Computed values

* cubic SrCd₃F₈ in Pm3̄m, No. 221, at 8 GPa: r2SCAN calculated energy gap 4.47 eV
* orthorhombic PtNiSi₂ in Pmc2₁, No. 26, -2.25% biaxial strain in the (001) plane: PET-OMat-S (machine-learned potential) strain energy 10.51 meV per atom, direction-averaged in-plane stress σ_ip (positive for tension) -5.575 GPa